Simulation summary

| compound | case | method | remark | integral formation energy per adsorbate at 4.9 nm⁻², referred to gaseous N2 [eV] | integral formation energy per adsorbate at 15.7 nm⁻², referred to gaseous N2 [eV] |
|---|---|---|---|---|---|
| layer of N adatoms on the (110) surface of CoSi2 with mixed Co-Si termination | A = 1.21 nm² | optB88-vdW//rev-vdW-DF2 | not checked against measurements; the surface itself rearranges | -0.60 | -0.53 |